Calculated properties

Q: What does r2SCAN+rVV10 give for structurally rearranged fluorine-bearing amorphous HfO2 that has adsorbed 1.7 HF molecules per square nanometer (in-plane supercell area: 1.20 nm2) (remark: a rebuilt layer, which a real surface needn't reach; from a provisional projection; one patch of a glass that a learned potential made)?
A: The mean H-O ICOHP (added H bonded to 1 O) is -8.99 eV and the mean H-O bond order ICOBI (added H bonded to 1 O) is 0.74.